Crystal; System; Theory; Remark; Principal ¹⁹⁷Au hyperfine value (smallest in size) [MHz]; Principal ¹⁹⁷Au hyperfine value (middle in size) [MHz]; Principal ¹⁹⁷Au hyperfine value (largest in size) [MHz]; Core-polarization part of the isotropic ¹⁹⁷Au hyperfine coupling [MHz]
diamond cubic silicon; complex of a substitutional Au dopant and an interstitial Na atom, charge +1, spin 1/2, about Cs symmetry, nucleus: Au with 4 Si at 2.42 to 2.49 Å and 1 Na at 2.68 Å, part of the defect, 2.42 Å from the atom with the most spin; HSE06; "transition-metal guests' couplings missed their lab check; the ground state is unsure"; 0.97; -44.1; -62.1; -1.24